DFT results

r²SCAN gives ZrCd (space group P4/mmm) a shear modulus of 46 GPa and a Young's modulus of 119 GPa.
r²SCAN predicts that GaHf2Si (space group P21/m, monoclinic) has a shear modulus of 91 GPa and a Young's modulus of 225 GPa.
r²SCAN gives Y2V2O7 (space group Fd-3m) a shear modulus of 95 GPa and a Young's modulus of 247 GPa.
r²SCAN predicts that GaMg2 (space group P-62c, hexagonal) has a shear modulus of 24 GPa and a Young's modulus of 62 GPa.
r²SCAN gives B4Mn2W (space group Immm, orthorhombic) a shear modulus of 210 GPa and a Young's modulus of 503 GPa.
r2SCAN+rVV10 gives lanthanum orthoantimonate (space group P21/c, monoclinic) a shear modulus of 50 GPa and a Young's modulus of 126 GPa.
r2SCAN+rVV10 predicts that Cd2Si2BiP3 (space group C2) has a shear modulus of 32 GPa and a Young's modulus of 84 GPa.
r²SCAN gives Hf3Te4 (space group P63/m) a shear modulus of 31 GPa and a Young's modulus of 79 GPa.
r²SCAN predicts that Nd2NiRuO6 (space group P21/c) has a shear modulus of 68 GPa and a Young's modulus of 182 GPa.
r2SCAN+rVV10 gives Ta6S (space group P-1) a shear modulus of 80 GPa and a Young's modulus of 214 GPa.
r²SCAN gives Bi3Ge6MoO18 (space group P3) a shear modulus of 32 GPa and a Young's modulus of 81 GPa.
r2SCAN+rVV10 predicts that TeOF2 (space group P21) has a shear modulus of 17 GPa and a Young's modulus of 43 GPa.